Calculated properties

A nearest-neighbor P<sub>N</sub>–P<sub>N</sub> pair in wurtzite GaN (charge 0, Cs symmetry, atom: the defect's P, with 4 Ga as neighbours) was studied in r²SCAN, where its ω<sub>E</sub> (stiffest axis, all other atoms clamped) equals 452 cm^-1, its ν̃_E (intermediate-stiffness axis, all other atoms fixed) equals 441 cm^-1 and its lowest vibrational wavenumber from the single-atom partial Hessian (all other atoms frozen) equals 430 cm^-1. Within DD-PBE0 on HSE06 geometries, Ta on Ti's site in rutile TiO2 [P42/mnm] (charge 0, spin 1/2, about C2v symmetry, nucleus: Ta with 6 O at 1.96 to 1.99 Å, part of the defect, 8.86 Å from the atom with the most spin) (remark: transition-metal guests' couplings missed their lab check; the defect's images may have set the spin's place; the PAW potential made test molecules' isotropic parts too large; the isotropic part lacks core polarization) is found to have an isotropic part a<sub>iso</sub> of the ¹⁸¹Ta hyperfine tensor of 1.81 MHz. Within transition-state theory with Eckart tunneling on r2SCAN-D4//ωB97X-D3(BJ), the reaction of W(CH<sub>3</sub>)<sub>6</sub> with Si<sub>2</sub>H<sub>6</sub> to form W(SiH<sub>3</sub>)(CH<sub>3</sub>)<sub>5</sub> and SiH<sub>3</sub>CH<sub>3</sub> in the gas phase (remark: not checked against measurements; part of the path wasn't followed, so the barrier may be higher) is found to have a log10 of the high-pressure-limit rate constant (cm³ molecule⁻¹ s⁻¹) at 100 °C of -37.7, a log10 of the high-pressure-limit rate constant (cm³ molecule⁻¹ s⁻¹) at 200 °C of -33.3, a log10 of the high-pressure-limit rate constant (cm³ molecule⁻¹ s⁻¹) at 300 °C of -30.5 and a log10 of the high-pressure-limit rate constant (cm³ molecule⁻¹ s⁻¹) at 400 °C of -28.5. Within HSE, a nearest-neighbor Sr<sub>Hf</sub>–F<sub>O</sub> pair in ferroelectric orthorhombic HfO<sub>2</sub> (charge 0, spin 1/2, on the O site with 3 Hf at a mean 2.10 Å, about C1 symmetry, nucleus: O with 3 Hf at 2.03 to 2.14 Å, 4.54 Å from the atom with the most spin) (remark: this charge is never the stable one; the electron may be partly the host's own) is found to have a smallest-magnitude principal value of the ¹⁷O hyperfine tensor of 0.15 MHz, a ¹⁷O principal hyperfine coupling constant (middle by magnitude) of 0.24 MHz, a ¹⁷O A-tensor eigenvalue of largest magnitude of -7.54 MHz and a core-polarization contribution to the ¹⁷O isotropic hyperfine coupling constant of 2.06 MHz. The reaction O-H* + InCl3 → O-InCl2* + HCl (first ligand exchange) on OH-functionalized amorphous InGaZnO<sub>4</sub> (6.9 groups/nm²) (1.16 nm² cell) was studied in transition-state theory on RPBE//r2SCAN+rVV10 (remark: r2SCAN+rVV10 missed its lab check on barriers; a lower path may exist; a more strongly bound state lies off this path; one patch of a glass that a learned potential made; the gas binds more strongly elsewhere, from where a barrier would be higher), where its decadic logarithm of the unimolecular rate constant (s⁻¹) for reaction of the adsorbed complex at 100 °C equals 0.6, its decadic logarithm of the unimolecular rate constant (s⁻¹) for reaction of the adsorbed complex at 200 °C equals 3.4, its decadic logarithm of the unimolecular rate constant (s⁻¹) for reaction of the adsorbed complex at 300 °C equals 5.3 and its decadic logarithm of the unimolecular rate constant (s⁻¹) for reaction of the adsorbed complex at 400 °C equals 6.6. Within HISS, Sn on Ga's site near the interface of amorphous Al2O3 on β-Ga2O3(-201) (7.0 Å into the β-Ga2O3 from interface 1) (remark: one site in one model; shallow levels aren't counted) is found to have a stable charge across the gap of β-Ga2O3 of 1 e. a single N adatom on uncoated MgO(100) was studied in GGA-PBEsol (remark: the same calculation in r2SCAN+rVV10 missed its lab check on barriers; the saddle is unconfirmed; assumes that the spin changes freely along the path), where its lowest hopping diffusion barrier equals 1.272 eV. Within r2SCAN on r2SCAN+rVV10 geometries, intact adsorbed tBuOH on Si-terminated bare CoSi<sub>2</sub>(111) surface (outermost trilayer Si-Co-Si) (coverage 0.91 per nm²) is found to have a WF after adsorption of 3.92 eV. Within PBEsol on rescaled r2SCAN geometries, the Mn-B pair (Mn on Cu's site and interstitial B) in Cu [Fm-3m] (108-site supercell, 4.07 Å apart, sharing 1 host neighbour, B beside 6 Cu) (remark: not checked against measurements; the lone B has another site of nearly the same energy) is found to have a binding energy E<sub>b</sub> (positive values indicate an attractive interaction) of 0.001 eV. Within r2SCAN on r2SCAN+rVV10 geometries, a surface Si atom (bonded to 5 Si; 1.1 Å below the adsorbate-free surface's top heavy atom) beside reacted AlMe3 (split into C2H6Al (on Si) and CH3 (on Si)) on bare Si(111), with adatoms and rest atoms (2×2) (coverage 0.65 per nm²) (remark: the real surface's full reconstruction is left out; other products may be lower) is found to have a Si Bader charge (ground state) of -0.12 e and a Bader charge on Si in the core-hole state, including the charge of the hole of -1.04 e. AlCl₃* → AlCl₂* + Cl* on Al-terminated RuAl(100) with 5.6 Cl nm⁻² preadsorbed (surface cell area 1.07 nm²) was studied in RPBE//rev-vdW-DF2 (remark: the saddle has no imaginary mode on a rigid slab; the search may have missed a lower arrangement of the layer; any barrier to entering the layer is left out), where its transition-state energy relative to the gas-phase reactant equals 0.09 eV. B-segregated Rh(111)/Ti(0001) coincidence interface (one solute atom per 1.00 nm², matched at 16:13 surface cells, rotated by 13.9°, Ti strained by 1.6% and 1.6%) was studied in GGA-PBEsol (remark: the same calculation in r2SCAN missed its lab check; an idealized interface, with no sites tried inside the Ti; a lower structure may exist; a lower, rearranged form on a fracture surface isn't counted; the conductor would break within itself first), where its free-surface minus interface segregation energy per solute atom (Rice-Wang, negative = embrittling), with the solute on the Ti fracture surface equals 0.93 eV. Within harmonic transition-state theory on optB88-vdW//rev-vdW-DF2, the reaction CH3NC(CH3)(O)NCH2* → CH3NC(CH3)O* + CH2N* on Co(0001) (remark: the same calculation in rev-vdW-DF2 missed its lab check on barriers) is found to have a log₁₀ of the forward rate constant k<sub>f</sub> (s⁻¹) at 200 °C of 12.0, a log₁₀ of the forward rate constant k<sub>f</sub> (s⁻¹) at 300 °C of 12.3, a log₁₀ of the forward rate constant k<sub>f</sub> (s⁻¹) at 400 °C of 12.5 and a log10 k<sub>b</sub> (s⁻¹ per site, unit coverages) at 300 °C of -1.7. the reaction CHCHCH* → C2H2* + CH* on Rh(100) was studied in RPBE//rev-vdW-DF2 (remark: not checked against measurements), where its Δ<sub>r</sub>E for separately adsorbed species equals -0.64 eV. N<sub>Se</sub> in 2H-WSe<sub>2</sub> [P6<sub>3</sub>/mmc] (net spin 1 μB at charge 0 and 0 μB at charge -1) was studied in HISS, where its total mass-weighted distortion ΔQ (0/-1) equals 0.85 amu^½ Å and its largest atomic displacement between the 0 and -1 charge states equals 0.04 angstrom. Within PW6B95-D3(BJ)//ωB97X-D3(BJ), the O-atom transfer RhH(PF<sub>3</sub>)<sub>3</sub>(g) + N<sub>2</sub>O(g) → RhH(O)(PF<sub>3</sub>)<sub>3</sub>(g) + N<sub>2</sub>(g) (remark: the same calculation in ωB97M-V missed its lab check on transition metals' reaction enthalpies; a species has a lower, rearranged form; a species is a high-lying triplet, not what would really form) is found to have a ΔH<sub>rxn</sub> at 298 K of 21.3 kJ mol⁻¹. Within r2SCAN molecular dynamics, a recoiling Sb atom in GaSb [F-43m] (bonded to 4 Ga, 144-atom cell at 0 K, kicked along [1 0.08 0.09], 55° from pointing at a bonded neighbour, on a line that passes 1.6 Å from the Ga atom 4.8 Å ahead) is found to have a max. PKA displacement (E<sub>PKA</sub> = 15.7 eV) of 5.78 angstrom and a max. PKA displacement (E<sub>PKA</sub> = 17.2 eV) of 6.10 angstrom. Within ωB97M-V//r2SCAN+rVV10, atomic N adsorbed on α-cristobalite SiO2(101) with 4.9 Cl per nm² (coverage 0.61 per nm²) (remark: not checked against measurements; at best metastable, as a reacted form is lower in r2SCAN+rVV10) is found to have an adsorption energy (negative if bound) of -0.11 eV and an adsorption energy referenced to half a gas-phase N<sub>2</sub> molecule of 4.90 eV. Within r2SCAN on HSE06 geometries, a nearest-neighbor Ge<sub>Al</sub>–F<sub>O</sub> pair in alpha-Al<sub>2</sub>O<sub>3</sub> (charge -1, spin 1/2, about C1 symmetry, nucleus: O with 4 Al at 1.87 to 1.98 Å, 2.89 Å from the atom with the most spin) (remark: this charge is never the stable one; in a test radical the isotropic part was over 25% off the all-electron value) is found to have an isotropic part of the ¹⁷O hyperfine tensor of -68.4 MHz and a uniaxial hyperfine constant b of the oxygen-17 nucleus (A∥ = a + 2b) of -5.93 MHz. Within LAK with a full core hole on r2SCAN geometries, an O atom (of a hydroxyl; neighbours Zn at 2.01 Å (which has 4 O), In at 2.10 Å (5 O), In at 2.54 Å (6 O); H at 0.997 Å; 1.0 Å from the defect) at interstitial H (charge +1; as a hydroxyl; nearest metals Zn at 2.3 Å, Zn at 2.5 Å, In at 2.8 Å, In at 2.8 Å and In at 3.0 Å) in amorphous In-Zn oxide (In:Zn = 1:3) (remark: such values missed their lab check; a learned potential made the glass; includes a lasting rearrangement of the glass) is found to have an O K-edge XAS onset shift vs. the same atom in the defect-free structure of 1.54 eV and a defect-induced shift of the same atom's O K-edge absorption centroid of 1.30 eV. A nearest-neighbor Mg<sub>Zr</sub>–Hf<sub>Zr</sub> pair in monoclinic ZrO<sub>2</sub> (charge -1, spin 1/2, about C1 symmetry, nucleus: Hf with 7 O at 2.05 to 2.23 Å, part of the defect, 2.23 Å from the atom with the most spin) was studied in r2SCAN on HSE06 geometries (remark: this charge is never the stable one), where its site spin magnetisation (Voronoi-cell integration) equals -0.013 electrons. The reaction Al-O + H2 → Al-H + H-O of one molecule with one Al-O bond in LaAlO<sub>3</sub> (amorphous) (at one 1.76 Å bond picked as typical, with the attacked Al bonded to 4 O, and the leaving O to 2 Al and 1 La at angles of 113° and 125° to the bond) was studied in transition-state theory on r2SCAN+rVV10 (remark: not checked against measurements; a learned potential made the glass; other bonds change too; includes the molecule's move from another atom, where it may react more easily; the attacked bond doesn't fully break; no tunnelling or back reaction), where its log10 of the pre-exponential factor in s⁻¹ at 25 °C, including the zero-point contribution equals 14.1, its log10 of the pre-exponential factor in s⁻¹ at 400 °C, including the zero-point contribution equals 13.4 and its log10 of the pre-exponential factor in s⁻¹ at 900 °C, including the zero-point contribution equals 13.2. Within r2SCAN+rVV10, perovskite BaTiO3 with 2 La for Ba and 2 Sc for Ti in 8 formula units (one quasi-random cell, stress-free, space group Cm, pseudocubic axes a ≤ b ≤ c) (remark: not checked against measurements; includes local shifts around the defects) is found to have an average polar shift of Ti in the a direction of 0.089 angstrom, a mean Ti polar displacement along the b axis of 0.089 angstrom and an average polar displacement of Ti along c of 0.109 angstrom. Within r2SCAN+rVV10, the reaction O-Ti(NMe2)3* + H2O → O-Ti(NMe2)2(OH)* + HNMe2 (co-reactant's ligand exchange; following O-H* + Ti(NMe2)4 → O-Ti(NMe2)3* + HNMe2; the grafted Ti is bonded to two O and one OH of the surface) on amorphous Ta<sub>2</sub>O<sub>5</sub> with an areal OH density of 4.7 groups/nm² (1.27 nm² cell) (remark: one patch of a glass that a learned potential made; other bonds change too) is found to have a lower bound on the imaginary mode frequency at the first-order saddle point of 128 cm^-1. IrCl₃ adsorbed on Ir(111) with an Cl precoverage of 7.8 nm⁻² (surface cell area 1.03 nm²) was studied in optB88-vdW//rev-vdW-DF2 (remark: the same calculation in rev-vdW-DF2 missed its lab check on clean surfaces; the layer rearranges into a higher form than its reference, and a lower one may exist; an adsorbed state may be short-lived; it may split as it lands; the search may have missed a lower arrangement of the layer), where its adsorption energy difference from the bare surface (positive if weaker) equals 2.25 eV. Ag<sub>Si</sub> in zinc-blende Si<sub>0.5</sub>Ge<sub>0.5</sub> (an ordered alloy, charge 0, spin 1/2, about Cs symmetry, nucleus: Si with 4 Ge at 2.40 to 2.42 Å, 2.4 Å from the atom with the most spin, mean of 2 alike) was studied in r2SCAN on HSE06 geometries (remark: not the lowest state that a search found; not HSE06's ground state; may be spin-contaminated; sensitive to the k-mesh), where its site spin magnetisation (Voronoi-cell integration) equals -0.009 electrons. Within LDA + Kubo-Greenwood on PBEsol geometries, randomly placed Cl atoms on Mo sites in Mo [Im-3m] (12.0 per 100 lattice sites, atoms at rest, averaged over directions) (remark: many defects may have changed form on relaxing) is found to have a residual electrical resistivity of 86.7 micro-ohm cm and a residual electrical resistivity normalized by defect concentration of 7.2 μΩ cm per % of sites. Within GGA-PBEsol, a single W adatom on Ti(0001) under 3% of biaxial tension (remark: functionals disagree on its spin) is found to have a shortest distance to an Ti atom at the most stable adsorption site of 2.38 angstrom, an adatom z coordinate at its ground-state site, with the clean surface's topmost atom at z = 0 of 1.50 angstrom and a magnitude of the Hirshfeld atomic spin population N↑ − N↓ of the adatom at the minimum-energy site of 0.02 Bohr magnetons. Within DD-PBE0 on HSE06 geometries, a nearest-neighbor P<sub>In</sub>–C<sub>P</sub> pair in zinc-blende InP [F-43m] (charge 0, spin 1/2, about Cs symmetry, nucleus: P with 4 In at 2.56 to 2.57 Å, 4.33 Å from the atom with the most spin) is found to have a site spin magnetisation (Voronoi-cell integration) of 0.029 electrons. Within r²SCAN, an O atom (bonded to 3 In; to 3 In and 1 Ga without the defect; 3.95 Å from the defect) at an O vacancy (charge +2; the missing O was bonded to 3 In and 1 Ga; nearest metals In at 2.1 Å, In at 2.2 Å, In at 2.6 Å, Ga at 2.6 Å and In at 3.6 Å) in In-Ga-O in the amorphous phase (In:Ga at. ratio 3:1) (remark: not checked against measurements; a learned potential made the glass; without the cell's charged background, about 0.2 eV higher per unit of positive charge; with the core hole its sign may differ) is found to have an initial-state O 1s binding energy relative to the average for oxygen in the defect-free film of -0.35 eV and a change in the atom's initial-state O 1s binding energy on introducing the defect of -0.46 eV. Within r2SCAN + one-dimensional multiphonon theory with HSE06 coupling, Ru on Cd's site in zinc-blende CdTe [F-43m] (net spin 4 μB at charge 0 and 3 μB at charge -1) (remark: depends on where the coupling is taken; such values missed their lab check badly, and real capture can be far faster) is found to have a direct non-radiative multiphonon capture cross-section for electrons at room temperature, defect initially in charge state 0 of 3e-19 cm². Within r2SCAN with HSE06 band edges, Re on Be's site in wurtzite BeO [P63mc] (remark: spin-orbit coupling matters here, and is left out; less sure for a partly filled d or f shell; an unsure finite-size correction; the carriers may be the host's own; a charge may not be stable; the host's gap may be too narrow) is found to have a trap level E<sub>t</sub> − E<sub>v</sub> (+4/+3) of 0.41 eV and a trap depth E<sub>c</sub> − E<sub>t</sub> (+4/+3) of 9.15 eV.